First-principles data

crystal, system, method, remark, isotropic part of the ²⁵Mg hyperfine tensor [MHz], anisotropic ²⁵Mg hyperfine coupling constant b (A∥ = a + 2b) [MHz]
periclase (magnesium monoxide), "N dopant on an O site paired with a N dopant on an O site, charge +2, spin 1, about D2h symmetry, nucleus: Mg with 4 O at 1.91 to 2.17 Å and 2 N at 2.01 to 2.03 Å, 2.01 Å from the atom with the most spin, mean of 2 alike", DD-PBE0 on HSE06 geometries, the isotropic part lacks core polarization, 3.77, -0.51